Computed values

Formula  Symmetry  Case  Functional  Remark  Result
Si(100)-(2×1) surface with every surface dimer terminated by one H per atom  -  etch step (*Si)2(*SiH)SiF + HCl(g) → (*Si)(*SiH)SiClF + *SiH (HCl breaking the Si-Si back bond), 1.18 nm² cell  transition-state theory on RPBE//r2SCAN+rVV10  r2SCAN+rVV10 missed its lab check on barriers  log10 of the rate of crossing the barrier in s⁻¹ (from the gas at 1 Torr, per free site, 25 °C) -24.8; log10 of the rate of crossing the barrier in s⁻¹ (from the gas at 1 Torr, per free site, 250 °C) -12.8; log10 of the rate of crossing the barrier in s⁻¹ (from the gas at 1 Torr, per free site, 600 °C) -6.3
adsorbed Pt2 cluster on the basal plane of monolayer 1T-HfS₂  -  lowest form found, including any reaction with the surface  GGA-PBEsol  the same calculation in r2SCAN+rVV10 missed its lab check; it reacts with the surface, and a lower structure may well be missing  binding energy per atom against isolated adatoms (positive if bound) 0.05 eV; energy per atom relative to the bulk metal 1.01 eV
amorphous In-Ga-Zn oxide (In:Ga:Zn = 4:1:1)  -  O atom (bonded to 2 In and 1 Zn; 3.72 Å from the defect) at an O vacancy holding two H (charge +2; as one H on metal and a hydroxyl; the missing O was bonded to 3 In and 1 Zn; nearest metals Zn at 1.9 Å, In at 2.1 Å, In at 2.2 Å, In at 2.4 Å and In at 3.6 Å)  r²SCAN  such values missed their lab check; a learned potential made the glass  quadrupole coupling C_Q of ¹⁷O 4.40 MHz; field-gradient asymmetry η 0.27
4H-carborundum  P6₃mc  vanadium incorporated on the silicon sublattice adjacent to a hydrogen interstitial defect, 4H polytype, charge 0, Cs symmetry, local vibrational mode: the 2nd highest of 3, a bend or wag of H across its bond to C  r²SCAN  -  isotope shift of the harmonic wavenumber (D in place of the defect's H) -321.6 cm-1; harmonic H/D wavenumber ratio (D in place of the defect's H) 1.321; isotope shift of the harmonic wavenumber (¹³C in place of ¹²C at a C 1.11 Å from the defect's H) -4.5 cm-1
a-In–Ga–Zn–O with cation ratio In:Ga:Zn = 1:2:1  -  O atom (bonded to 2 Ga and 1 Zn at 1.82 to 2.00 Å), defect-free, quenched sample 2  r2SCAN with semicore states  such values missed their lab check; a learned potential made the glass  quadrupole coupling C_Q of ¹⁷O -4.06 MHz
reaction Ir(MeCp)(chd)* → Ir(cyclo[CH2CHCHCHCHCH])(MeCp)* + H* on Ir(111) precovered with 1.2 (MeCp) per nm²  -  1.61 nm² cell, chd: 1,3-cyclohexadiene  harmonic transition-state theory on rev-vdW-DF2  this method missed its lab check on clean surfaces' barriers; any barrier to entering the layer is left out; may be too fast, as any rise to the separated fragments isn't counted  log10 of the reaction probability per collision from the gas (300 °C, if the layer doesn't block it) -1.3
gaseous Sn(NMe2)  -  -  PBE0-D3(BJ)  -  dipole moment 0.93 D; HOMO energy -4.43 eV; computed HOMO-LUMO gap 2.36 eV; zero-point energy 213.2 kJ/mol; standard entropy at 298 K 325 J/(mol K); harmonic wavenumber of the strongest infrared band 2979 cm-1
the gas-phase ligand exchange WBr5 + BH3 → WHBr4 + BH2Br  -  -  r2SCAN-D4//ωB97X-D3(BJ)  not checked against measurements; strong spin-orbit coupling is left out  reaction enthalpy at 298 K -12.1 kJ/mol